Simulation summary

compound; symmetry; method; result
titanium bismuth telluride Ti3BiTe; P21/m; r²SCAN; "ħω_p 1.38 eV; RMS Fermi velocity 1.70 ×10⁵ m/s; ρ0λ product 47.2 ×10⁻¹⁶ Ω m²; minimum plasma frequency 1.11 eV; largest intraband plasma frequency 1.55 eV; resistivity–mean free path product along the best axis 36.6 ×10⁻¹⁶ Ω m²"
intermetallic Cu2Ag5Au5; C2/m; r²SCAN; "ħω_p 7.26 eV; RMS Fermi velocity 11.3 ×10⁵ m/s; ρ0λ product 11.0 ×10⁻¹⁶ Ω m²; minimum plasma frequency 6.93 eV; largest intraband plasma frequency 7.65 eV; resistivity–mean free path product along the best axis 10.1 ×10⁻¹⁶ Ω m²"
intermetallic TiCr2Mn; F-43m; r²SCAN; "ħω_p 4.04 eV; RMS Fermi velocity 3.22 ×10⁵ m/s; ρ0λ product 10.9 ×10⁻¹⁶ Ω m²; degree of spin polarization of the current -31 %"
intermetallic TiVCu; P4/nmm; r²SCAN; "ħω_p 2.99 eV; RMS Fermi velocity 2.47 ×10⁵ m/s; ρ0λ product 14.7 ×10⁻¹⁶ Ω m²; minimum plasma frequency 1.93 eV; largest intraband plasma frequency 3.40 eV; resistivity–mean free path product along the best axis 11.2 ×10⁻¹⁶ Ω m²"
intermetallic Mg8Au2Ga3; Cmmm; r²SCAN; "ħω_p 4.89 eV; RMS Fermi velocity 7.52 ×10⁵ m/s; ρ0λ product 16.3 ×10⁻¹⁶ Ω m²; minimum plasma frequency 4.35 eV; largest intraband plasma frequency 5.77 eV; resistivity–mean free path product along the best axis 11.9 ×10⁻¹⁶ Ω m²"
lanthanum rhodium gold nitride La5RhAu2N; Cmc21; r²SCAN; "ħω_p 1.62 eV; RMS Fermi velocity 2.17 ×10⁵ m/s; ρ0λ product 45.7 ×10⁻¹⁶ Ω m²; minimum plasma frequency 1.24 eV; largest intraband plasma frequency 1.82 eV; resistivity–mean free path product along the best axis 36.5 ×10⁻¹⁶ Ω m²"
intermetallic Ta3RuRh2; P4/mmm; r²SCAN; "ħω_p 5.94 eV; RMS Fermi velocity 4.74 ×10⁵ m/s; ρ0λ product 7.26 ×10⁻¹⁶ Ω m²; minimum plasma frequency 4.85 eV; largest intraband plasma frequency 6.42 eV; resistivity–mean free path product along the best axis 6.28 ×10⁻¹⁶ Ω m²"
scandium thallium phosphide Sc2TlP; R-3m; r²SCAN; "ħω_p 3.91 eV; RMS Fermi velocity 4.91 ×10⁵ m/s; ρ0λ product 16.9 ×10⁻¹⁶ Ω m²; minimum plasma frequency 2.99 eV; largest intraband plasma frequency 4.30 eV; resistivity–mean free path product along the best axis 14.8 ×10⁻¹⁶ Ω m²"
barium silver gallium germanide Ba2Ag4Ga3Ge; P-4m2; r²SCAN; "ħω_p 3.87 eV; RMS Fermi velocity 4.76 ×10⁵ m/s; ρ0λ product 17.6 ×10⁻¹⁶ Ω m²; minimum plasma frequency 2.58 eV; largest intraband plasma frequency 4.38 eV; resistivity–mean free path product along the best axis 13.5 ×10⁻¹⁶ Ω m²"
Sr3Ga2Si4; C2/m; r²SCAN; "ħω_p 1.35 eV; RMS Fermi velocity 3.88 ×10⁵ m/s; ρ0λ product 115 ×10⁻¹⁶ Ω m²; minimum plasma frequency 0.92 eV; largest intraband plasma frequency 1.55 eV; resistivity–mean free path product along the best axis 87.3 ×10⁻¹⁶ Ω m²"
Ca3Pt3Tl2Pb; Amm2; r²SCAN; "ħω_p 3.79 eV; RMS Fermi velocity 5.75 ×10⁵ m/s; ρ0λ product 21.9 ×10⁻¹⁶ Ω m²; minimum plasma frequency 3.64 eV; largest intraband plasma frequency 3.95 eV; resistivity–mean free path product along the best axis 20.8 ×10⁻¹⁶ Ω m²"
cesium calcium ytterbium phosphide Cs2CaYbP2; P-4m2; r2SCAN+rVV10; "ħω_p 0.61 eV; RMS Fermi velocity 1.41 ×10⁵ m/s; ρ0λ product 398 ×10⁻¹⁶ Ω m²; minimum plasma frequency 0.44 eV; largest intraband plasma frequency 0.68 eV; resistivity–mean free path product along the best axis 331 ×10⁻¹⁶ Ω m²"